1. Pm-3m PbTiO3(100) on P63/mmc WSe2(0001): r2SCAN+rVV10 work of separation 0.505 J/m², shortest distance across 2.94 Å
2. TmN(100)/SrTiO3(100) junction: r2SCAN+rVV10 work of separation 1.60 J/m², shortest distance across 2.07 Å, interface dipole -1.27 eV